Compound; Theory; R_Hf–F (reacting bond in reactant 1) [Å]; Mayer bond order in reactant 1 of the Hf–F bond involved in the reaction; q_Hirshfeld(Hf) in the first reactant [e]; Si–Cl interatomic distance for the bond undergoing reaction in the second reactant [Å]; Mayer bond order of the reacting Si-Cl bond in the second reactant; q(Si) (Hirshfeld, second reactant) [e]
gas-phase formation of HfClF3 and SiF(CH3)3 from HfF4 and SiCl(CH3)3 via ligand exchange; ωB97X-D3(BJ); 1.90; 0.98; 1.07; 2.08; 1.09; 0.39